| crystal | symmetry | method | reflectivity (450 nm) [%] | reflectivity (550 nm) [%] | reflectivity (633 nm) [%] | reflectivity (650 nm) [%] |
|---|---|---|---|---|---|---|
| BaInGa3 | I4mm, #107 | r²SCAN | 61 | 58 | 58 | 59 |